First-principles data

Task: estimate the rev-vdW-DF2 result for the conversion of adsorbed Rh(acac)(CO)2 into Rh(CH3C(O)CHC(CH2)O)(CO)2* and H* on Rh(211) pre-covered with 7.9 NH species nm⁻² (1.78 nm² cell, acac: acetylacetonate) (remark: this method missed its lab check on clean surfaces' barriers).
Answer: transition-state energy relative to the adsorbed reactant 1.45 eV and ETS − E(gas-phase reactant) -0.38 eV

Task: estimate the rev-vdW-DF2 result for the reaction CH2NC* → CHNC* + H* on Al/Ru-terminated RuAl(110) (remark: this method missed its lab check; the barrier may be far too high, as the path may not begin at the reactant's lowest pose).
Answer: transition-state energy relative to the adsorbed reactant 0.51 eV

Q: What does optB88-vdW//rev-vdW-DF2 give for SiH3Cl* → SiH3* + Cl* over RuSi(110) in the CsCl structure type, Ru/Si-terminated, carrying 2.1 TMM/nm² (0.97 nm² cell, tmm: trimethylenemethane) (remark: the same calculation in rev-vdW-DF2 missed its lab check on clean surfaces' barriers; it may split as it lands; the barrier may be too high, as the path starts above the reactants' lowest state; the path may rise further; only an estimate, as no saddle converged)?
A: The transition-state energy relative to the adsorbed reactant is 0.55 eV.

Q: What does RPBE//rev-vdW-DF2 give for the reaction Hf(NH3)(Cp)* → Hf(NH2)(Cp)* + H* on Hf/N-terminated HfN(100) (remark: the barrier may be too low, as DFT didn't follow the whole path)?
A: The transition-state energy relative to the adsorbed reactant is 0.41 eV.

Task: estimate the rev-vdW-DF2 result for MoOBr(ads) → MoO(ads) + Br(ads) on tetragonal MoSi2(110) (Mo/Si termination) (remark: this method missed its lab check).
Answer: transition-state energy relative to the adsorbed reactant 1.76 eV

Task: estimate the RPBE//rev-vdW-DF2 result for Mo(NH3)P(PF3)_ads → MoP(PF3)_ads + NH3_ads on Mo2N(001) (β phase, Mo/N surface termination).
Answer: transition-state energy relative to the adsorbed reactant 0.72 eV

Q: What does rev-vdW-DF2 give for SiHCl3* → SiHCl2* + Cl* on Co/Si-terminated CoSi(100) with 3.2 Me-amd per nm² (1.56 nm² cell, Me-amd: N,N'-dimethylacetamidinate) (remark: this method missed its lab check on clean surfaces' barriers; the layer has a lower arrangement that the search missed; the barrier may be too low, as DFT didn't follow the whole path)?
A: The transition-state energy relative to the adsorbed reactant is 0.59 eV and the ETS − E(gas-phase reactant) is 0.03 eV.

Q: What does optB88-vdW//rev-vdW-DF2 give for the reaction PF* → F* + P* on Ni/Si-terminated NiSi(010) (axes b < a < c) (remark: the same calculation in rev-vdW-DF2 missed its lab check)?
A: The transition-state energy relative to the adsorbed reactant is 0.65 eV.

Q: What does r²SCAN+rVV10//rev-vdW-DF2 give for CH3OH* dissociation into CH3* and OH* on Mo(321) with 9.0 preadsorbed CO per nm² (slab area 1.11 × 10⁻¹⁴ cm² per cell) (remark: the same calculation in rev-vdW-DF2 missed its lab check on clean surfaces' barriers; the layer has a lower arrangement that the search missed; the search may have missed a lower arrangement of the layer; the barrier may be too low, as DFT didn't follow the whole path)?
A: The transition-state energy relative to the adsorbed reactant is 1.47 eV and the ETS − E(gas-phase reactant) is 0.30 eV.

Q: What does RPBE//rev-vdW-DF2 give for CH3CHCH2(ads) → CH3CHCH(ads) + H(ads) on Al-terminated NiAl(100)?
A: The transition-state energy relative to the adsorbed reactant is 1.29 eV and the ETS − E(gas-phase reactant) is 0.30 eV.

Q: What does rev-vdW-DF2 give for CH3CH2I(ads) → CH3CHI(ads) + H(ads) on Ru(0001) at a C2H5 precoverage of 4.9 nm⁻² (slab area 1.02 × 10⁻¹⁴ cm² per cell) (remark: this method missed its lab check on clean surfaces' barriers; the layer has a lower arrangement that the search missed; the barrier may be too high, as the path starts above the reactants' lowest state; the layer rearranges into a higher form than its reference, and a lower one may exist; the search may have missed a lower arrangement of the layer; a reactant or product has no intact minimum)?
A: The transition-state energy relative to the adsorbed reactant is 1.46 eV and the ETS − E(gas-phase reactant) is 0.62 eV.

Q: What does optB88-vdW//rev-vdW-DF2 give for CoH(PF3)(ads) → Co(PF3)(ads) + H(ads) on CoSi2(110) with mixed Co/Si termination (remark: the same calculation in rev-vdW-DF2 missed its lab check)?
A: The transition-state energy relative to the adsorbed reactant is 0.04 eV.